Within a mean-field microkinetic model on RPBE//rev-vdW-DF2 (worse than guessing on published processes), thermal atomic layer deposition of ruthenium from Ru(acac)2(CO)2 and O2 on the Ru(10-11) surface (doses: 10 Pa for 2 s then 100 Pa for 10 s, with 5 s purges, acac: acetylacetonate) (remark: this model missed its lab check; the precursor already loosens a ligand as it lands; the model has no sink for the precursor's carbon, so any that stays limits growth; saturation is unsure, as dense layers rebuild the surface; no growth of Ru, with solid RuO2 favoured; that may be false, as this functional puts deposition too far uphill) is found to have a net Ru GPC at 100 °C of 0.00 atoms/nm² and a net Ru GPC at 200 °C of 0.0054 atoms/nm².
Within PBEsol on HSE06 geometries, chromium at the aluminum position in wurtzite aluminum nitride (space group P63mc, No. 186) (charge +2, spin 1/2, about Cs symmetry, nucleus: Cr with 4 N at 1.79 to 1.81 Å, part of the defect and with the most spin) is found to have a Voronoi spin population of the atom of 0.949 electrons.
Within DFT (r2SCAN), tungsten at an interstitial site in cubic boron arsenide (electrically neutral) is found to have a d(W–B) to the closest B atom of 2.14 angstrom, a W–B distance (2nd to 4th nearest B atoms) of 2.16 angstrom and a W–As interatomic distance (6 closest As neighbours) of 2.57 angstrom.
A Zn atom (neighbours O at 1.92, 2.00, 2.05 and 2.07 Å; nearest metal Ga at 2.95 Å; 2.9 Å from the defect) at interstitial H (charge +1; as a hydroxyl; nearest metals Zn at 2.5 Å, Ga at 2.6 Å, In at 2.6 Å, Ga at 2.8 Å and Ga at 2.8 Å) in amorphous In-Ga-Zn oxide (In:Ga:Zn = 1:4:1) was studied in r2SCAN ΔSCF (remark: not checked against measurements; a learned potential made the glass; includes a lasting rearrangement of the glass; without the cell's charged background, about 0.2 eV higher per unit of positive charge), where its Zn 2p core-level binding energy shift relative to the Zn average in the defect-free film equals 0.59 eV.
the reaction of H3PO4 with Al(OH)2(H2O)–PH2 (model compound for AlP) that cleaves the Al–P linkage in aqueous solution (3 additional explicit H₂O, etchant at 1 mol L⁻¹, path starting with binding of the new group at the metal center) was studied in LC-ωPBE-D3(BJ)/SMD//B3LYP-D4 (remark: this method missed its lab check; in ωB97M-V/SMD it lies below a neighboring minimum, so is no barrier from that side; includes the metal's uptake of water; the metal may hold too few waters), where its relative Gibbs energy of TS1 (Al-O bond forming and H transfer, 25 °C, separated reactants taken as zero) equals -3.4 kJ mol⁻¹, its G(TS2, 3 H transfers) − G(separated reactants) at 25 °C equals -3.7 kJ mol⁻¹ and its Gibbs free energy change at 25 °C on going from the separated reactants to transition state 4 (breaking of the Al-P bond) equals -95.4 kJ mol⁻¹.
scandium-doped HfO2 in the polar Pca2_1 phase, Sc on 12.5% of cation sites with compensating V_O on 3.12% of O sites (ε = +2% (biaxial), (111) film, Hf28Sc4O62 SQS supercell, uniform P reversal, spacer and polar layers trading places) was studied in DFT (PBEsol) (remark: the same calculation in r2SCAN+rVV10 missed its lab check; real films switch at far lower fields), where its forward-switching intrinsic E_c, from the steepest gradient of the energy–polarization path equals 7.7 MV/cm and its ideal coercive field from the steepest point of the switching energy profile, backward equals 10.3 MV/cm.
Within rev-vdW-DF2, the band of the umbrella of CH3 bonded to N (mixed with the antisymmetric deformation of CH3 bonded to N; 6 modes per cell) at the reacting site after the step Si-H* + Hf(NMe2)4 → Si-Hf(NMe2)3* + HNMe2 on 4H-SiC(0001), with one H on each top Si atom (1.0 nm² cell) (remark: not checked against measurements; the product may have lower forms) is found to have an IR intensity per cell with the field normal to the surface of 0.0 km/mol.
An O atom (bonded to 4 In; 3.55 Å from the defect) at an O vacancy with one H 4.2 Å away (charge -1; as H on metal; the missing O was bonded to 2 In and 1 Zn; the metals nearest to the vacant site are In at 1.6 Å, In at 1.8 Å, Zn at 2.2 Å, Zn at 2.6 Å and In at 3.4 Å) in amorphous InGaZnO4 of low density (5.24 g/cm³) was studied in DFT (r2SCAN) (remark: such values missed their lab check; a learned potential made the glass; metals trap two of the electrons, and in HSE06 such forms are almost never as stable as charge +1), where its nuclear quadrupole coupling constant C_Q of ¹⁷O equals 2.52 MHz and its EFG asymmetry parameter η equals 0.28.
The complex formed by nitrogen at the oxygen position and strontium at the hafnium position in HfZrO4 (HZO) (space group Pc, No. 7) (polar orthorhombic phase, Hf and Zr in alternate (001) planes, charge +2, spin 1/2, on the O site with 2 Hf and 1 Zr at a mean 2.11 Å, about C1 symmetry, nucleus: Hf with 7 O at 2.01 to 2.35 Å and 1 N at 2.65 Å, 2.65 Å from the atom with the most spin) was studied in hybrid DFT (HSE06) (remark: the isotropic part lacks core polarization), where its Hf-177 isotropic HFCC equals 3.21 MHz and its dipolar ¹⁷⁷Hf hyperfine coupling constant T (A∥ = a_iso + 2T) equals 0.63 MHz.
The complex formed by silicon at the hafnium position and tin at the hafnium position in monoclinic hafnium dioxide (space group P21/c, No. 14) (charge -1, spin 1/2, about C1 symmetry, nucleus: O with 2 Hf at 2.01 to 2.11 Å and 1 Sn at 2.07 Å, 2.07 Å from the atom with the most spin) was studied in PBEsol on HSE06 geometries (remark: this charge is never the stable one), where its ¹⁷O hyperfine coupling (A_xx + A_yy + A_zz)/3 equals -48.8 MHz, its uniaxial hyperfine constant b of the oxygen-17 nucleus (A∥ = a + 2b) equals -9.64 MHz, its oxygen-17 quadrupole coupling constant (QCC) equals -2.05 MHz and its Voronoi spin population of the atom equals 0.064 electrons.
Within PBE0-D3(BJ)//ωB97X-D3(BJ), the gas-phase ion-pair formation e⁻ + InCl(NMe2)2 → InCl(NMe2)⁻ + NMe2⁺ (rearranged) + e⁻ (remark: not checked against measurements) is found to have a thermodynamic energy threshold E_thr at 0 K of 5.48 eV.
Within DFT (r2SCAN), the complex formed by hafnium at the gallium position and an oxygen self-interstitial in beta-gallia (minimum-energy configuration at every charge state) (remark: the pair may not be bound; the supercell may bias an open shell's anisotropy; not checked against measurements) is found to have a strain derivative of the defect formation energy, dE_f/dε, for biaxial tension in the (001) plane, q = +2, E_F at the VBM of -236 meV/% and a dE^f/dε under [100] uniaxial tension, charge state +2, E_F = E_V of -15 meV/%.
Within DFT (r2SCAN), N on O's site near the interface of amorphous SiO2 on amorphous InGaZnO4 (3.0 Å into the amorphous InGaZnO4 from interface 1, at a site bonded to 1 Ga + 1 In + 2 Zn, Fermi level at the VBM of amorphous InGaZnO4, against N2 molecules and O2 molecules) (remark: one site in one model; includes a wider rearrangement of the stack; an unsure charge correction; its depth differs with its charge; not checked against measurements) is found to have a formation energy, charge state +3 of 1.43 eV.
Within HSE06 on r2SCAN geometries, an H atom (of a hydroxyl; nearest O at 1.019 and 1.48 Å; its O has Ga at 1.94 Å (which has 3 O), Ga at 2.03 Å (6 O), Zn at 2.10 Å (5 O)) at interstitial H (charge -1; as a hydroxyl; nearest metals Zn at 2.5 Å, Ga at 2.5 Å, Ga at 2.6 Å, Ga at 2.6 Å and Ga at 2.8 Å) in a-Ga-Zn-O (cation ratio Ga:Zn = 5:1) (remark: such values missed their lab check, which had only other elements; a learned potential made the glass; metals trap two of the electrons) is found to have a C_Q (e²qQ/h) of ²H of 0.148 MHz and an EFG asymmetry parameter η of 0.05.
IrAl3 (space group P63/mmc) (Na3As-type structure, in shear on (0001) along [-12-10], other stresses relaxed) was studied in DFT (PBEsol) (remark: the same calculation in r2SCAN missed its lab check; in r2SCAN an instability sets in before the peak), where its theoretical strength in shear τ_th (first local maximum of the Cauchy stress) equals 9.59 GPa.
The complex formed by carbon at an interstitial site and an aluminum-site vacancy in tetragonal Al3Ti (titanium trialuminide) (space group I4/mmm, No. 139) (Al vacancy on the 4d site, D0_22 structure) was studied in RPBE + defect scattering theory (remark: not checked against measurements), where its direction-averaged residual resistivity per atomic percent in the dilute limit equals 25.0 μΩ cm per at.%.
Within r2SCAN on HSE06 geometries, Li on Ga's site next to Si on Ga's site in wurtzite GaN (space group P63mc) (charge +1, spin 1, about C1 symmetry) is found to have a summed spin population Σρ(Ga) of -0.05 electrons, a summed spin population Σρ(Li) of 0.05 electrons, a summed spin population Σρ(N) of 2.00 electrons and a summed spin population Σρ(Si) of 0.00 electrons.
Si–Si scission by aqueous N(CH3)4⁺/OH⁻ in SiH2F-SiH3 (Si cluster model) (3 additional explicit water molecules, 1 M preassociated etchant, associative pathway) was studied in ωB97M-V/C-PCM//B3LYP-D4 (remark: this method missed its lab check; rough, as its top isn't a saddle), where its Gibbs free energy barrier at 25 °C (largest rise from the reactants or any preceding minimum) equals 31.7 kJ mol⁻¹ and its per-bond log10 TST rate (rate in s⁻¹) for 1 M preassociated etchant at T = 25 °C equals 7.2.
Within DFT (r2SCAN), Pd on C's site in C (space group Fd-3m) (in its lowest form at each charge) is found to have a relaxation volume in charge state -1 with the Fermi level at the valence band maximum of 13.7 Å3, a relaxation volume for q = -1, E_F at the CBM of 12.9 Å3, a strain derivative of the defect formation energy, dE_f/dε, for biaxial tension in the (001) plane, q = -1, E_F at the VBM of -689 meV/% and a dE^f/dε under [110] uniaxial tension, charge state -1, E_F = E_V of -340 meV/%.
Within optB88-vdW//rev-vdW-DF2, the reaction IrCl(CO)3* → IrCl(CO)2* + CO* on Si-terminated IrSi(011) (axes b < a < c) precovered with 19.1 Ir per nm² (1.57 nm² cell) (remark: the same calculation in rev-vdW-DF2 missed its lab check on clean surfaces' barriers) is found to have a transition-state energy relative to the gas-phase reactant of -3.46 eV.
The complex formed by nitrogen at the oxygen position and nitrogen at the oxygen position in monoclinic zirconium oxide (space group P21/c, No. 14) (charge +1, spin 1/2, on the O site with 3 Zr at a mean 2.09 Å and the O site with 3 Zr at a mean 2.09 Å, about C1 symmetry, nucleus: N with 1 N at 1.35 Å and 3 Zr at 2.21 to 2.22 Å, part of the defect, 1.35 Å from the atom with the most spin) was studied in PBEsol on HSE06 geometries, where its isotropic ¹⁴N hfcc equals 1.90 MHz, its dipolar hyperfine coupling T of ¹⁴N (A∥ = A_iso + 2T) equals 13.0 MHz and its Voronoi spin population of the atom equals 0.260 electrons.
Within PBEsol (partly with r2SCAN force constants) + T-matrix and Boltzmann transport, zinc vacancies in cubic zinc telluride (q = -2, defect density 1×10²⁰ cm⁻³, without phonon-carrier scattering) (remark: the same calculation in r2SCAN missed its lab check on dopants that give free carriers; the defect's scattering is probably a little low; a lower structure may have been missed; this charge state may not be the stable one) is found to have a phonon thermal conductivity degradation (T = 300 K) of 53 % and a defect-induced thermal resistivity at 300 K of 53 m K/kW.
a Ge vacancy near the interface of pseudomorphic Ge on Si(001) (3.6 Å into the Ge from interface 1, at a site bonded to 4 Ge) was studied in DFT (r2SCAN) (remark: one site in one model; shallow levels aren't counted), where its thermodynamically stable charge state with the Fermi level at the Ge valence band maximum equals -1 e and its stable charge state at the Ge CBM equals -2 e.
S on As's site next to interstitial H in zinc-blende GaAs (space group F-43m) (charge 0, C3v symmetry, local vibrational mode: the 2nd highest of 4, a bend or wag of H across its bond to Ga, 2-fold degenerate) was studied in DFT (r2SCAN), where its KE(defect H)/KE(mode) equals 0.99.